Computed values

With r²SCAN+rVV10, we obtain for a neutral B atom on In's site in clean InP(001)-2×4 with mixed dimers (2.77 nm² cell) an average B-host bond distance d_avg (surface atomic layer) of 2.17 angstrom, a mean length of the B atom's bonds to the host (in the second atomic layer (a fourfold site next to two cations)) of 2.20 Å, a mean length of the B atom's bonds to the host (in the second atomic layer (a threefold site next to one cation)) of 2.09 Å, a ⟨d(B–host)⟩, layer 4 of 2.05 angstrom and a mean bond length ⟨d(B–host)⟩ for B at a site in the 6th atomic layer of 2.08 angstrom.